First-principles data

[dielectric-dependent r²SCAN hybrid on r²SCAN geometries] GaP (gallium phosphide) in #216, undissociated screw dislocation, Burgers vector 1/2⟨110⟩, line along ⟨110⟩, lowest core structure found, dipole array with cores 19 Å apart (remark: not checked against measurements; a split core, whose energy depends on the cell; the lowest core is split in two, so its energy depends on the cell): line energy (core and elastic parts) = 0.897 eV/Å
[RPBE on PBEsol geometries] Al in Fm-3m, Lomer edge dislocation, Burgers vector 1/2⟨110⟩, line along ⟨110⟩, glide plane (001), core structure: spread on (001), dipole array with cores 42 Å apart (remark: not checked against measurements): line energy (core and elastic parts) = 0.654 eV/Å